crystal	system	functional	remark	energy of segregation from the same kind of site in bulk NiSi to the most stable site (negative if bound) [eV]
interstitial H at the (110) twin boundary in MnP-type NiSi	1.47 solute atoms per nm²	RPBE	not checked against measurements	-0.06